DFT results

[r2SCAN meta-GGA] Ti₃RuSe₆ (R-3): nearest neighbours (Ru–Se) = 2.52 Å, nearest neighbours (Ti–Se) = 2.56 Å
[r2SCAN+U] Cs2Co3ScF12 (P-1): nearest neighbours (Co–F) = 1.87 Å, nearest neighbours (Sc–F) = 2.00 Å, nearest neighbours (Cs–F) = 3.09 Å